- 4H-SiC, O–P defect pair (Oᵢ–P_C), 4H polytype, charge 0, spin 1/2, on the quasi-cubic site of C, about C1 symmetry, nucleus: P with 1 O at 1.56 Å and 3 Si at 2.11 to 2.14 Å, part of the defect, 2.91 Å from the atom with the most spin: HSE06 hybrid DFT (remark: this charge is never the stable one; probably depends on the cell's size; sensitive to the k-mesh) net unpaired spin inside the atomic Voronoi polyhedron 0.052 electrons, s-projected spin magnetization within the atom's PAW sphere 0.006 electrons, atomic p spin population ρp (PAW sphere) 0.020 electrons, integrated d spin density inside the atomic PAW sphere 0.005 electrons
- HfO2 (Pca21), La on Hf's site next to Mg on Hf's site, charge 0, spin 1/2, about C1 symmetry, nucleus: Hf with 7 O at 2.02 to 2.25 Å, 4.59 Å from the atom with the most spin: PBEsol on HSE06 geometries (remark: the electron may be partly the host's own) net unpaired spin inside the atomic Voronoi polyhedron 0.002 electrons